Simulation summary

We ran r2SCAN ΔSCF on r2SCAN+rVV10 geometries on a surface Ru atom (bonded to 9 Ru, and to Cl of the adsorbate; level with the adsorbate-free surface's top heavy atom; one of 6 alike) beside reacted WCl5 (split into Cl3W (on Ru) and 2 × Cl (on Ru)) on pristine Ru(0001) (0.99 nm⁻² coverage) (remark: its lab check passed, but had no case like this; other products may be lower) and found that its binding energy Eb of the ruthenium 3d5/2 level with respect to the Fermi energy after calibration to one experimental line is 279.67 eV, its ΔBE(Ru 3d5/2) vs. the substrate peak is -0.32 eV, its ΔBE_initial(Ru 3d5/2) vs. substrate peak is -0.27 eV and its Ru 3d5/2 XPS shift due to final-state effects, measured from the substrate's own peak is -0.05 eV.